{"formula": "Co2PdSi2", "sg": "P4/mbm", "case": "(100) surface, 13.2 Å film", "xc": "vdW-DF-C09", "remark": "doubtful: it includes the strain energy of another functional's geometry", "surface energy [J/m²]": 2.8}